Simulation summary

uncovered (110) face of molybdenum, surface Mo atom (bonded to 10 Mo, and to C of the adsorbate; 0.1 Å above the adsorbate-free surface's top heavy atom) beside intact adsorbed MeCHO, coverage 0.89 × 10¹⁴ cm⁻² by r2SCAN+rVV10 -> d_min(Mo–Mo) 2.66 Å, Mo-Mo bond length (max) 3.17 Å, Mo–C bond length to the adsorbate 2.47 Å